Simulation summary

Compound, System, Theory, Minimum Pb–O_carboxyl bond distance [Å], Longest Pb–O(carboxyl) bond length [Å], r_min(Pb–O_water) [Å], Longest Pb–OH2 bond length [Å]
aqueous [Pb(C2HO4)(H2O)2]⁺, "distorted seesaw, singlet, ligand bound by 2 carboxyl O, protonated at carboxyl O; ligand, in any protonation state: oxalate", B3LYP-D4/C-PCM with no outer waters, 2.397, 2.627, 2.481, 2.546